DFT results

hexagonal Li<sub>2</sub>AgP (No. 194) by DFT-PBEsol => ΔH<sub>f</sub> -0.51 eV per atom